Calculated properties

Within r2SCAN+rVV10, the 121Sb Mössbauer spectrum of LaSbS [No. 129] is found to have a chemical isomer shift of antimony with respect to InSb of -0.94 mm/s, a Sb quadrupole coupling constant of 18.38 mm/s, a Sb-site V_zz of -41.9 ×10²¹ V/m² and a η_Q(Sb) of 0.00.
gadolinium orthoniobate [No. 13] was studied in r²SCAN, where its per-atom electron population of the occupied O(2p) states equals 4.8 and its VBM-referenced center of mass of the occupied O 2p partial DOS equals -2.15 eV.
Within r2SCAN+rVV10, RbNaAgBi [P21/m] is found to have a density-of-states mass of conduction electrons of 0.48 m_0, a conduction band effective density of states N_c at room temperature of 8.4e+18 cm^-3, an energy difference between the first and second conduction bands of 0.07 eV, an effective mass of holes of 1.5 m_0, a hole DOS effective mass of 2.4 m_0 and a VB effective density of states at room temperature of 9.2e+19 cm^-3.
Sr2AgMoO6 [P21/c] was studied in r2SCAN shifted to the HSE06 gap, where its calculated absorption onset relative to the band gap equals 0.16 eV, its lowest photon energy with direct absorption coefficient α_dir ≥ 10 μm⁻¹ equals 1.59 eV, its 589 nm absorption coefficient due to k-conserving transitions equals 38 per μm and its theoretical maximum power conversion efficiency of a 0.5 μm thick solar cell from direct absorption equals 27.7 %.
Ti2Pd2Zn3 [No. 12] was studied in r²SCAN, where its formation energy per atom equals -0.4 eV/atom.
BaPd2Sn3 [C2/m] was studied in r²SCAN, where its volume equals 25 Å3/atom.
Within r²SCAN, FrGaH3 [No. 12] is found to have a convex hull distance ΔE_hull of 0.0 meV/atom, a volumetric mass density of 4.73 g/cc and a heat of formation with spin-orbit effects included of -0.267 eV/atom.
Y2PdGa10 [I4/mmm] was studied in r²SCAN, where its average volume of yttrium atoms by Bader partitioning equals 17.6 Å^3, its average volume of palladium atoms by Bader partitioning equals 19.4 Å^3 and its average volume of gallium atoms by Bader partitioning equals 19.0 Å^3.
Np2AmO6 [P-3m1] was studied in r²SCAN, where its magnetic moment at the Np site equals 2.45 μ_B and its magnetic moment at the Am site equals 5.16 μ_B.
Within r²SCAN, MgHfNiIr [No. 216] is found to have a shear modulus μ of 49.2 GPa, a Young's modulus E of 134 GPa, a Poisson's ratio of 0.37, a volumetric mass density of 12.2 g/cc, a modulus of hydrostatic compression of 167 GPa and a universal anisotropy index A^U of 2.6.
KTl3Sb2Se6 [No. 12] was studied in r2SCAN+rVV10, where its calculated minimum vertical band gap in the presence of SOC equals 0.44 eV.
Within r²SCAN, Sr3Ni2 [Cmmm] is found to have a real part of the dielectric constant at a wavelength of 633 nm of -1.3 and an ε_2 at 633 nm of 13.